First-principles data

According to r2SCAN+rVV10, a surface Mo atom (bonded to 10 Mo, and to Cl and Si of the adsorbate; 0.1 Å above the adsorbate-free surface's top heavy atom; one of 2 alike) beside intact adsorbed SiCl2 on adsorbate-free Mo (110) facet (areal coverage of 0.89 per square nanometer) (remark: at best metastable, as a reacted form is lower) has a d_min(Mo–Mo) of 2.68 Å, a largest bonded Mo–Mo distance of 3.18 Å, a bond length between surface Mo and adsorbate Cl of 2.63 Å and a bond length between surface Mo and adsorbate Si of 2.64 Å.